First-principles data

Task: estimate the r²SCAN+rVV10 result for Ba2CdBi2 [Ibam].
Answer: formation energy -0.95 eV/atom

Task: estimate the GGA-PBE result for rhombohedral Cr2S3.
Answer: formation energy -0.73 eV/atom
Experiment gives Cr2S3 (phase not stated) a formation enthalpy of -432.3 kJ/mol (298.15 K).

Q: What does GGA-PBE give for NbV2 [#227]?
A: The formation energy is -0.04 eV/atom.

Task: estimate the r²SCAN result for TiNiZn [P63/mmc].
Answer: formation energy -0.32 eV/atom

Q: What does r²SCAN give for TlNbO3 [#109]?
A: The formation energy is -2.32 eV/atom.

Q: What does vdW-DF-cx give for Ag3PSe4 [I-4]?
A: The formation energy is 0.01 eV/atom.

Task: estimate the r²SCAN result for Be2(BO3)F [#167].
Answer: formation energy -3.01 eV/atom

Q: What does r²SCAN+U give for NaMn2Cl6 [#12]?
A: The formation energy is -1.56 eV/atom.